Simulation summary

r2SCAN meta-GGA gives monoclinic TaMo2W3Al2 [C2] a mean distance from the Mo site to its 14 nearest neighbours of 2.906 Å.